Formula  Symmetry  Case  Theory  Remark  Surface formation energy [J/m^2]
LiPdGa2  Fm-3m  (111) surface  r2SCAN  -  0.85
Ni2PdP  Cmcm  (021) surface, no spin  r2SCAN  -  1.66
In$_3$GaP$_4$  I-42m  (110) facet  r2SCAN  -  0.75
Bi$_2$Mg$_4$O$_9$  P-3c1  (0001) facet  r2SCAN  -  1.27
SrSeO$_3$  P2$_1$/m  (11-1) facet  r2SCAN  -  0.33
KAl(SO$_4$)$_2$  P-3m1  (10-12) facet  r2SCAN  perhaps lowered by a distortion  0.35
Li2CdSb  Fm-3m  (110) surface  r²SCAN+rVV10  -  0.58
La$_3$VO$_6$  Cmc2$_1$  (201) facet  r²SCAN+U  -  0.95
Y11Ir4Tl9  Cmmm  (100) surface  r2SCAN  -  1.02
Zr$_5$C$_3$As$_2$  R-3m  (10-11) facet  PBEsol  -  1.99
KSbTeO$_6$  Imma  (101) facet  r2SCAN  -  1.05
Mg$_2$Nb$_5$O$_9$  P4/mmm  (201) facet  r2SCAN  perhaps lowered by a distortion  0.53
ScZr$_2$Sb  P4$_2$/mmc  (210) facet  r²SCAN+rVV10  -  1.59
DyCu4Al8  I4/mmm  (100) surface  r2SCAN  -  1.10
MnGa$_{15}$Bi$_8$P$_8$  C2  (20-3) facet  r²SCAN+rVV10  -  0.71
W$_3$I$_7$  C2/c  (010) facet  r2SCAN  -  0.03